TASK predicts that H_i close to the Si(001)–SiO2 boundary (0.4 Å deep in the amorphous SiO2 measured from interface #1, number of bonds: 1 to O for charge +1 e, 1 to Si for charge -1 e) (remark: one site in one model; a metastable level in HSE06; its rebonding leaves an atom further out short of a bond; the same calculation in HSE06 missed its lab check) has an ε(+1/0) − E_VBM, Si of 0.50 eV and an ε(0/-1) − E_VBM, Si of 0.58 eV.